Simulation summary

amorphous phase of In-Ga-Zn-O with 1:3:6 cation stoichiometry, Ga atom (bonded to 5 O; to 4 O without the defect; 2.42 Å from the defect) at interstitial H (charge -1; as a hydroxyl; nearest metals Zn at 2.4 Å, Ga at 2.4 Å, Zn at 2.6 Å, Ga at 2.9 Å and Zn at 3.2 Å) by DFT (r2SCAN) (remark: not checked against measurements; a learned potential made the glass; it may ionize in a larger cell; metals trap two of the electrons, and in HSE06 such forms are almost never as stable as charge +1; without the cell's charged background, about 0.2 eV higher per unit of positive charge; with the core hole its sign may differ) -> initial-state gallium 1s core-electron binding energy minus its mean value in the film without defects -0.44 eV, initial-state Ga 1s core-level binding energy shift relative to the same atom in the defect-free structure -0.33 eV
dissociation of adsorbed RuF₄ into adsorbed RuF₃ and F on the C-covered, Al-terminated RuAl(100) surface (7.4 C nm⁻²), 1.07 nm² cell by harmonic transition-state theory on r2SCAN+rVV10//rev-vdW-DF2 (remark: the same calculation in rev-vdW-DF2 missed its lab check on clean surfaces' barriers; the surface itself rearranges; the layer rearranges into a lower form than its reference; the layer has a lower arrangement that the search missed; the search may have missed a lower arrangement of the layer; may be too fast, as any rise to the separated fragments isn't counted; further bonds break past the saddle) -> log10 of the reverse rate constant in s⁻¹ at 300 °C, per site at unit coverages 8.4